We ran r²SCAN+rVV10 on the (111) face of tetragonal FeGa$_{3}$ [P4$_{2}$/mnm, No. 136] and found that its semi-local DFT electron affinity (EA) is 4.15 eV and its E$_{vac}$ − E$_{VBM}$ (semilocal DFT) is 4.73 eV.
We ran r²SCAN+rVV10 on the (0001) face of trigonal Na$_{2}$Sr$_{7}$O$_{8}$ [P$\bar{3}$m1, No. 164] and found that its semi-local DFT electron affinity (EA) is -0.76 eV and its E$_{vac}$ − E$_{VBM}$ (semilocal DFT) is 2.61 eV.
We ran r²SCAN+rVV10 on the (110) face of tetragonal Ag$_{2}$BeSiSe$_{4}$ [I$\bar{4}$, No. 82] and found that its semi-local DFT electron affinity (EA) is 3.78 eV and its E$_{vac}$ − E$_{VBM}$ (semilocal DFT) is 5.68 eV.
When the (10-10) surface of Pb3Zr2TiO9 [P3m1] is calculated with r²SCAN+rVV10 (remark: from the mean of two faces 0.9 eV apart), the semi-local DFT electron affinity (EA) is 2.91 eV and the E$_{vac}$ − E$_{VBM}$ (semilocal DFT) is 6.11 eV.
We ran r²SCAN+rVV10 on the (20$\bar{1}$) face of monoclinic Nd$_{2}$NI$_{3}$ [C2/m, No. 12] (remark: 4f levels left out) and found that its semi-local DFT electron affinity (EA) is 4.52 eV and its E$_{vac}$ − E$_{VBM}$ (semilocal DFT) is 6.04 eV.
When the (110) face of monoclinic LaLuO$_{3}$ [Cm, No. 8] is calculated with DFT (r2SCAN) (remark: a learned potential puts a cut that couldn't be used 0.16 J/m² lower), the semi-local DFT electron affinity (EA) is 1.39 eV and the E$_{vac}$ − E$_{VBM}$ (semilocal DFT) is 5.03 eV.
We ran r²SCAN+rVV10 on the (110) face of orthorhombic MnGeO$_{4}$ [Pbcn, No. 60] and found that its semi-local DFT electron affinity (EA) is 5.94 eV and its E$_{vac}$ − E$_{VBM}$ (semilocal DFT) is 8.18 eV.
When the (001) surface of LiScU2O4Cl8 [C2] is calculated with r²SCAN+rVV10, the semi-local DFT electron affinity (EA) is 6.06 eV and the E$_{vac}$ − E$_{VBM}$ (semilocal DFT) is 8.31 eV.
We ran DFT (r2SCAN) on the (11$\bar{2}$0) face of rhombohedral Ca$_{2}$ErTaO$_{6}$ [R3, No. 146] (remark: a learned potential puts a cut that couldn't be used 0.35 J/m² lower; 4f levels left out) and found that its semi-local DFT electron affinity (EA) is 1.58 eV and its E$_{vac}$ − E$_{VBM}$ (semilocal DFT) is 6.81 eV.
When the (100) face of monoclinic Zn$_{4}$Ga$_{7}$O$_{4}$N$_{7}$HF [Pm, No. 6] is calculated with r²SCAN+rVV10, the semi-local DFT electron affinity (EA) is 6.65 eV and the E$_{vac}$ − E$_{VBM}$ (semilocal DFT) is 8.06 eV.
When the (10$\bar{1}$) face of monoclinic Li$_{4}$CdZnIn$_{4}$Se$_{4}$S$_{6}$ [C2, No. 5] is calculated with r²SCAN+rVV10, the semi-local DFT electron affinity (EA) is 4.15 eV and the E$_{vac}$ − E$_{VBM}$ (semilocal DFT) is 6.40 eV.
When the (010) face of monoclinic As$_{2}$S$_{3}$ [P2$_{1}$/c, No. 14] is calculated with r²SCAN+rVV10, the semi-local DFT electron affinity (EA) is 3.90 eV and the E$_{vac}$ − E$_{VBM}$ (semilocal DFT) is 5.80 eV.
We ran r²SCAN+rVV10 on the (01$\bar{1}$2) face of trigonal KBa$_{2}$PCl$_{2}$ [P$\bar{3}$m1, No. 164] and found that its semi-local DFT electron affinity (EA) is 1.51 eV and its E$_{vac}$ − E$_{VBM}$ (semilocal DFT) is 3.12 eV.
We ran r²SCAN+rVV10 on the (11-20) surface of Ga7Te10 [R32] and found that its semi-local DFT electron affinity (EA) is 4.08 eV and its E$_{vac}$ − E$_{VBM}$ (semilocal DFT) is 5.23 eV.
When the (010) face of orthorhombic PbSe [Cmcm, No. 63] is calculated with r²SCAN+rVV10 (remark: the crystal distorts in a learned potential), the semi-local DFT electron affinity (EA) is 3.53 eV and the E$_{vac}$ − E$_{VBM}$ (semilocal DFT) is 4.62 eV. Experiment gives PbSe (Fm-3m) an electron affinity of 4.2 eV.
When the (10$\bar{1}$4) face of rhombohedral C60 polymer (C) is calculated with r²SCAN+rVV10, the semi-local DFT electron affinity (EA) is 4.41 eV and the E$_{vac}$ − E$_{VBM}$ (semilocal DFT) is 5.27 eV. Experiment gives C (diamond, Fd-3m) an electron affinity of -1.3 eV (single crystal, hydrogen-terminated surface, not bare). Experiment gives C70 (fullerite) an ionisation energy of 6.4 eV (UPS).